Calculated properties

DFT-r2SCAN run on Ni6AlAs (P4/mmm) finished: resistivity × MFP, worst axis = 39.7 ×10⁻¹⁶ Ω m²
DFT-r2SCAN run on tetragonal Al5Ir4Mn (P4/mmm) finished: resistivity × MFP, worst axis = 41.6 ×10⁻¹⁶ Ω m²
DFT-r2SCAN run on tetragonal Mn2NbPd9 (P4/mmm) finished: resistivity × MFP, worst axis = 34.0 ×10⁻¹⁶ Ω m²
DFT-r2SCAN run on Pt4In (I4/m) finished: resistivity × MFP, worst axis = 14.0 ×10⁻¹⁶ Ω m²
DFT-r2SCAN run on orthorhombic Pd4Sc5Si6 (Immm) finished: resistivity × MFP, worst axis = 61.2 ×10⁻¹⁶ Ω m²
DFT-r2SCAN run on monoclinic AgGaY (C2/m) finished: resistivity × MFP, worst axis = 26.4 ×10⁻¹⁶ Ω m²
DFT-r2SCAN run on tetragonal AgAu9Pd2 (P4/mmm) finished: resistivity × MFP, worst axis = 10.9 ×10⁻¹⁶ Ω m²
DFT-r2SCAN run on triclinic Co5Ni4Rh (P1) finished: resistivity × MFP, worst axis = 10.7 ×10⁻¹⁶ Ω m², current spin polarisation P = 67 %
DFT-r2SCAN run on tetragonal Nb3PtTa4 (P4/mmm) finished: resistivity × MFP, worst axis = 8.79 ×10⁻¹⁶ Ω m²
DFT-r2SCAN run on tetragonal FeHPSc (P4/nmm) finished: resistivity × MFP, worst axis = 57.2 ×10⁻¹⁶ Ω m²
r2SCAN+rVV10 run on tetragonal GeSeY2 (I4_1/amd) finished: resistivity × MFP, worst axis = 84.5 ×10⁻¹⁶ Ω m²
DFT-r2SCAN run on monoclinic In8Sn3 (C2/m) finished: resistivity × MFP, worst axis = 9.96 ×10⁻¹⁶ Ω m²
DFT-r2SCAN run on orthorhombic Ca3PdPt2 (Cmmm) finished: resistivity × MFP, worst axis = 27.3 ×10⁻¹⁶ Ω m²
DFT-r2SCAN run on tetragonal Ga4PtRh (I4_1/amd) finished: resistivity × MFP, worst axis = 10.0 ×10⁻¹⁶ Ω m²
DFT-r2SCAN run on tetragonal CoSc5Zn4 (P4/mmm) finished: resistivity × MFP, worst axis = 18.0 ×10⁻¹⁶ Ω m², current spin polarisation P = 21 %
DFT-r2SCAN run on orthorhombic Co13Ni3 (Amm2) finished: resistivity × MFP, worst axis = 10.4 ×10⁻¹⁶ Ω m², current spin polarisation P = 75 %
DFT-r2SCAN run on orthorhombic Au2Ge4Rh2Sr3 (Immm) finished: resistivity × MFP, worst axis = 67.2 ×10⁻¹⁶ Ω m²
r2SCAN+rVV10 run on monoclinic InSb2Se (Cm) finished: resistivity × MFP, worst axis = 53.7 ×10⁻¹⁶ Ω m²
DFT-r2SCAN run on orthorhombic Al4CrHf (Pmma) finished: resistivity × MFP, worst axis = 40.7 ×10⁻¹⁶ Ω m²
DFT-r2SCAN run on monoclinic Ag2La6Ni (P2_1/c) finished: resistivity × MFP, worst axis = 40.4 ×10⁻¹⁶ Ω m², current spin polarisation P = -4 %
DFT-r2SCAN run on monoclinic Ag2Au3In2 (C2/m) finished: resistivity × MFP, worst axis = 14.3 ×10⁻¹⁶ Ω m²
DFT-r2SCAN run on tetragonal Ga4Sm9 (I4/m) finished: resistivity × MFP, worst axis = 54.3 ×10⁻¹⁶ Ω m²
DFT-r2SCAN run on tau7-Al3Fe2Si3 finished: resistivity × MFP, worst axis = 80.8 ×10⁻¹⁶ Ω m²
DFT-r2SCAN run on tetragonal AlHfNTi2 (P4/mmm) finished: resistivity × MFP, worst axis = 34.4 ×10⁻¹⁶ Ω m²